Computed values

1. an O vacancy near the interface of amorphous SiO2 on amorphous InGaZnO4, 1.3 Å into the amorphous InGaZnO4 from interface 1, at a site bonded to 1 Ga + 2 In: HISS (remark: one site in one model; one charge is only metastable; the glass itself may hold the carrier; not converged with the cell's size; a lower structure may be missing; the same calculation in HSE06 missed its lab check) (+2/+1) charge transition level above the a-InGaZnO4 VBM 4.04 eV